DFT results

Q: What does HSE06 give for HgBe7Te8 (C2, #5)?
A: The computed minimum direct band gap is 2.50 eV and the computed band gap with SOC is 2.16 eV.

Task: estimate the HSE06 result for AgAlF6 (R-3, #148).
Answer: computed minimum direct band gap 3.28 eV and computed band gap with SOC 2.88 eV

Q: What does HSE06 give for Hg(NO3)2 (Pa-3, #205)?
A: The computed minimum direct band gap is 3.83 eV and the computed band gap with SOC is 3.80 eV.

Task: estimate the HSE06 result for CdZnI4 (P-3m1).
Answer: computed minimum direct band gap 1.51 eV and computed band gap with SOC 0.87 eV

Task: estimate the HSE06 result for GeO2 (C2/c).
Answer: computed minimum direct band gap 5.48 eV and density 4.10 g/cm^3
Experiment gives GeO2 (phase not stated) a density of 4.25 g/cm³. Experiment gives GeO2 (rutile, P42/mnm) an optical gap of 5.35 eV (direct-allowed transition).

Task: estimate the HSE06 result for SmInS2 (R-3m, #166) (remark: 4f levels left out).
Answer: computed minimum direct band gap 2.55 eV

Q: What does HSE06 give for CrVSbO8 (C2221, #20)?
A: The computed minimum direct band gap is 2.37 eV and the computed band gap with SOC is 2.37 eV.

Task: estimate the HSE06+D3 result for InNHCl (Pmn21, #31).
Answer: computed minimum direct band gap 3.25 eV, computed band gap with SOC 3.13 eV, density 4.76 g/cm^3 and decomposition energy ΔE_d (compound minus competing phases) 7 meV per atom

Q: What does r2SCAN give for elpasolite Cs2NaScF6 (Fm-3m, #225)?
A: The computed minimum direct band gap is 7.68 eV.

Task: estimate the r²SCAN+U result for double perovskite LiBa2OsO6.
Answer: computed minimum direct band gap 0.41 eV

Q: What does HSE06 give for CuReO4 (Cmcm, #63)?
A: The computed minimum direct band gap is 2.83 eV, the density is 4.75 g/cm^3 and the decomposition energy ΔE_d (compound minus competing phases) is 20 meV per atom.
In experiments on CuReO4 (phase not stated), the density is 5.7 g/cm³.

Q: What does HSE06 give for LiSr4BiTe3 (P63/mmc, #194)?
A: The computed minimum direct band gap is 2.37 eV and the computed band gap with SOC is 0.96 eV.